Computed values

According to r2SCAN+rVV10, antimony-tellurium-selenium glass (31 at.% Sb, 34 at.% Te and 35 at.% Se) (remark: a learned potential made the glass; this method failed its lab check; its conductivities tend to be low) has a thermal conductivity (Allen-Feldman, 300 K) of 0.161 W/m-K and a thermal diffusivity at room temperature of 0.130 mm²/s.
At the r2SCAN+rVV10 level, Si-Mg-O glass (cation ratio Si:Mg = 51:49) (remark: a learned potential made the glass; this method failed its lab check; its conductivities tend to be low) shows a thermal conductivity (Allen-Feldman, 300 K) of 1.07 W/m-K and a thermal diffusivity at room temperature of 0.481 mm²/s.
According to r2SCAN+rVV10, amorphous Al76Mg24 oxide (remark: a learned potential made the glass; this method failed its lab check; its conductivities tend to be low) has a thermal conductivity (Allen-Feldman, 300 K) of 1.49 W/m-K and a thermal diffusivity at room temperature of 0.605 mm²/s.
According to r2SCAN+rVV10, amorphous Sb34Ge6Se60 (remark: a learned potential made the glass; this method failed its lab check; its conductivities tend to be low) has a thermal conductivity (Allen-Feldman, 300 K) of 0.164 W/m-K and a thermal diffusivity at room temperature of 0.128 mm²/s.
According to r2SCAN+rVV10, C:H glass (10 at.% H, 2.588 g/cc) (remark: a learned potential made the glass; this method failed its lab check; its conductivities tend to be low) has a thermal conductivity (Allen-Feldman, 300 K) of 1.88 W/m-K and a thermal diffusivity at room temperature of 0.984 mm²/s.
According to r2SCAN+rVV10, amorphous Zr50Ta19Ti17Al14 oxide (remark: a learned potential made the glass; this method failed its lab check; its conductivities tend to be low) has a thermal conductivity (Allen-Feldman, 300 K) of 0.953 W/m-K and a thermal diffusivity at room temperature of 0.383 mm²/s.
At the r2SCAN+rVV10 level, (Zr0.56Ti0.44)O2 glass (remark: a learned potential made the glass; this method failed its lab check; its conductivities tend to be low) shows a thermal conductivity (Allen-Feldman, 300 K) of 1.09 W/m-K and a thermal diffusivity at room temperature of 0.422 mm²/s.
According to r2SCAN+rVV10, Zr-Ba-O glass (cation ratio Zr:Ba = 60:40) (remark: a learned potential made the glass; this method failed its lab check; its conductivities tend to be low) has a thermal conductivity (Allen-Feldman, 300 K) of 0.647 W/m-K and a thermal diffusivity at room temperature of 0.315 mm²/s.
According to r2SCAN+rVV10, gallium-germanium-arsenic-selenium glass (6 at.% Ga, 14 at.% Ge, 18 at.% As and 62 at.% Se) (remark: a learned potential made the glass; this method failed its lab check; its conductivities tend to be low) has a thermal conductivity (Allen-Feldman, 300 K) of 0.158 W/m-K and a thermal diffusivity at room temperature of 0.118 mm²/s.
According to r2SCAN+rVV10, germanium-tellurium-selenium glass (34 at.% Ge, 42 at.% Te and 24 at.% Se) (remark: a learned potential made the glass; this method failed its lab check; its conductivities tend to be low) has a thermal conductivity (Allen-Feldman, 300 K) of 0.135 W/m-K and a thermal diffusivity at room temperature of 0.109 mm²/s.
At the r2SCAN+rVV10 level, germanium-antimony-sulfur glass (19 at.% Ge, 49 at.% Sb and 32 at.% S) (remark: a learned potential made the glass; this method failed its lab check; its conductivities tend to be low) shows a thermal conductivity (Allen-Feldman, 300 K) of 0.162 W/m-K and a thermal diffusivity at room temperature of 0.118 mm²/s.
At the r2SCAN+rVV10 level, Al26.2La19O29.1N25.8 glass (remark: a learned potential made the glass; this method failed its lab check; its conductivities tend to be low) shows a thermal conductivity (Allen-Feldman, 300 K) of 0.783 W/m-K and a thermal diffusivity at room temperature of 0.373 mm²/s.
At the r2SCAN+rVV10 level, amorphous Si62Al38 oxynitride with 50% N (remark: a learned potential made the glass; this method failed its lab check; its conductivities tend to be low) shows a thermal conductivity (Allen-Feldman, 300 K) of 1.29 W/m-K and a thermal diffusivity at room temperature of 0.603 mm²/s.
At the r2SCAN+rVV10 level, Al-Si-O glass (cation ratio Al:Si = 75:25) (remark: a learned potential made the glass; this method failed its lab check; its conductivities tend to be low) shows a thermal conductivity (Allen-Feldman, 300 K) of 1.33 W/m-K and a thermal diffusivity at room temperature of 0.572 mm²/s.
According to r2SCAN+rVV10, Mg-Zr-O glass (cation ratio Mg:Zr = 50:50) (remark: a learned potential made the glass; this method failed its lab check; its conductivities tend to be low) has a thermal conductivity (Allen-Feldman, 300 K) of 1.12 W/m-K and a thermal diffusivity at room temperature of 0.429 mm²/s.
At the r2SCAN+rVV10 level, germanium-arsenic-selenium glass (23 at.% Ge, 9 at.% As and 68 at.% Se) (remark: a learned potential made the glass; this method failed its lab check; its conductivities tend to be low) shows a thermal conductivity (Allen-Feldman, 300 K) of 0.143 W/m-K and a thermal diffusivity at room temperature of 0.113 mm²/s.